| formula | space group | system | functional | result |
|---|---|---|---|---|
| B2 RuAl | Pm-3m | at 2.5 GPa | RPBE | average DOS within approximately ±0.2 eV of the Fermi level 0.813 states/eV per atom; mean magnitude of the group velocity on the Fermi surface 5.434 10⁵ m/s |
| CoPtSi2 | #26 | uniaxial strain ∥ [100]: -1.2% | LDA | average DOS within approximately ±0.2 eV of the Fermi level 0.252 states/eV per atom; strain-induced change in total energy 0.909 meV/atom; stress along the uniaxial loading direction (positive for tension) -1.464 GPa |